Simulation summary

Within PBEsol, BaCuGe (P6₃/mmc) is found to have a shear modulus of 21 GPa and a modulus of elasticity of 56 GPa. Within r2SCAN+rVV10, Ba₄P₄Sn (P4̄3n) is found to have a shear modulus of 21 GPa and a modulus of elasticity of 55 GPa. Within r2SCAN+rVV10, S₄Se₂Si₃ (Fdd2) is found to have a shear modulus of 17 GPa and a modulus of elasticity of 41 GPa. MoO₄Pb₂ (P4̄2₁c) was studied in r2SCAN+U, where its shear modulus equals 22 GPa and its modulus of elasticity equals 57 GPa. SrLaNiH5 (P21/c) was studied in r²SCAN, where its shear modulus equals 23 GPa and its modulus of elasticity equals 58 GPa. Within r²SCAN, ordered In₀.₂₅Ga₀.₇₅N (Pmn2₁) is found to have a shear modulus of 95 GPa and a modulus of elasticity of 242 GPa. Within r2SCAN+rVV10, GaLiSb₄ (F222) is found to have a shear modulus of 14 GPa and a modulus of elasticity of 37 GPa. Ag₃Cu₁₂NaO₈ (R3̄m) was studied in r2SCAN+U, where its shear modulus equals 6 GPa and its modulus of elasticity equals 16 GPa. Within r²SCAN, C₃NbSc₂ (Immm) is found to have a shear modulus of 139 GPa and a modulus of elasticity of 341 GPa. Ba₅Pd₄S₂ (Immm) was studied in PBEsol, where its shear modulus equals 20 GPa and its modulus of elasticity equals 50 GPa. Within r²SCAN, Na3GaV2O4 (R-3m) is found to have a shear modulus of 44 GPa and a modulus of elasticity of 113 GPa. La₂O₅Pb (Pnma) was studied in r²SCAN, where its shear modulus equals 45 GPa and its modulus of elasticity equals 119 GPa. Within PBEsol, As₆Hf₄Ru₇ (Im3̄m) is found to have a shear modulus of 94 GPa and a modulus of elasticity of 247 GPa. AgCuO₂ (I4₁/a) was studied in r2SCAN+U, where its shear modulus equals 31 GPa and its modulus of elasticity equals 84 GPa. Se₆Si₂SnZr (P312) was studied in r2SCAN+rVV10, where its shear modulus equals 15 GPa and its modulus of elasticity equals 37 GPa. Within r2SCAN+U, BaMn₄O₁₂Sr₃ (P3̄m1) is found to have a shear modulus of 84 GPa and a modulus of elasticity of 210 GPa. Within r2SCAN+U, FeMn₇NO₁₇ (P1) is found to have a shear modulus of 51 GPa and a modulus of elasticity of 136 GPa. LiLuF4 (I41/amd) was studied in r²SCAN, where its shear modulus equals 32 GPa and its modulus of elasticity equals 86 GPa. Zn₇(CN₂)₆(OH)F (Cm) was studied in r2SCAN+rVV10, where its shear modulus equals 14 GPa and its modulus of elasticity equals 39 GPa. CuO₅Ti₂ (C2/c) was studied in r2SCAN+U, where its shear modulus equals 68 GPa and its modulus of elasticity equals 180 GPa. Within r²SCAN, B₂Cs₃O₆Sc (P2₁) is found to have a shear modulus of 8 GPa and a modulus of elasticity of 23 GPa. Within r2SCAN+rVV10, Ag₂Pb₂SeTe₂ (R3̄m) is found to have a shear modulus of 19 GPa and a modulus of elasticity of 51 GPa. In₃Li₃Pd₂Pt₂SnTi₄ (Cm) was studied in r2SCAN+rVV10, where its shear modulus equals 62 GPa and its modulus of elasticity equals 162 GPa. Hf₂N (P3̄m1) was studied in r²SCAN, where its shear modulus equals 111 GPa and its modulus of elasticity equals 279 GPa. Within r²SCAN, Ag2CdGeS4 (Pmn21) is found to have a shear modulus of 16 GPa and a modulus of elasticity of 43 GPa. Within r²SCAN, LaNaP₄PbS₁₂Sn (P1) is found to have a shear modulus of 15 GPa and a modulus of elasticity of 38 GPa. Within r²SCAN, Hf₂O₆Sn (Pbcn) is found to have a shear modulus of 86 GPa and a modulus of elasticity of 226 GPa. Within r2SCAN+rVV10, ZnGa2SiN4 (I-42m) is found to have a shear modulus of 119 GPa and a modulus of elasticity of 301 GPa. CuO (C2/c) was studied in r2SCAN+U, where its shear modulus equals 53 GPa and its modulus of elasticity equals 140 GPa. In₃Se₂ (R3̄m) was studied in r2SCAN+rVV10, where its shear modulus equals 21 GPa and its modulus of elasticity equals 54 GPa. Within r²SCAN, Rb2Si4O9 (P63/m) is found to have a shear modulus of 71 GPa and a modulus of elasticity of 173 GPa. In experiments on Rb2Si4O9 (amorphous), the shear modulus is 18.2 GPa. Be₄CoNi₃ (Im3̄m) was studied in r²SCAN, where its shear modulus equals 140 GPa and its modulus of elasticity equals 343 GPa.